DFT-r2SCAN run on InGaZnO4 in a low-density amorphous state at 5.24 g/cm³, Zn atom (bonded to 4 O; 3.95 Å from the defect) at an O vacancy holding two H (charge 0; as two H on metals; the missing O was bonded to 2 Ga and 2 Zn; nearest metals Ga at 1.8 Å, Zn at 2.1 Å, Ga at 2.7 Å, Zn at 2.7 Å and Zn at 3.6 Å) (remark: not checked against measurements; a learned potential made the glass; includes a lasting rearrangement of the glass; with the core hole its sign may differ) finished: Zn 1s binding energy shift in the initial-state approximation, relative to the Zn mean in the pristine film = 0.11 eV, initial-state Zn 1s core-level binding energy shift relative to the same atom in the defect-free structure = -0.17 eV